We ran PBEsol on PtPdNi<sub>2</sub>Ge<sub>4</sub> [No. 6] (-0.75% axial strain in the [010] direction) and found that its length of lattice vector a is 5.494 angstrom, its cell parameter along the b axis is 3.528 angstrom, its unit cell dimension c is 6.019 angstrom, its crystal density is 10.10 g/cm^3, its average distance from each atom to its closest neighbor is 2.387 angstrom and its shortest Pt–X distance (X in the first shell) is 2.490 angstrom.